O interstitial near the o-HfO2(100)/a-SiO2 interface, within amorphous SiO2, 1.2 Å off interface 1, attached to 2 O in charge state q = +2, to 1 Hf and 1 Si in charge state q = -2 by DFT-HSE06 (remark: one site in one model; a metastable level; this method missed its lab check; includes rebonding) → unrelaxed -1 → 0 transition level above the valence band of orthorhombic HfO2 0.28 eV, structural relaxation energy after vertical charging, q = -1 to q = 0 2.46 eV, total mass-weighted displacement, 0/-1 12.1 amu^½ Å
O vacancy close to the o-HfO2(100)/a-Al2O3 heterointerface, site in the amorphous Al2O3 film, 5.1 Å off interface 2, CN = 3 (Al) by DFT-HSE06 (remark: one site in one model; a metastable level; this method missed its lab check; includes rebonding) → unrelaxed +1 → 0 transition level above the valence band of orthorhombic HfO2 4.84 eV, structural relaxation energy after vertical charging, q = +1 to q = 0 1.60 eV, unrelaxed 0 → +1 transition level above the valence band of orthorhombic HfO2 1.03 eV, structural relaxation energy after vertical charging, q = 0 to q = +1 2.22 eV, total mass-weighted displacement, +1/0 4.5 amu^½ Å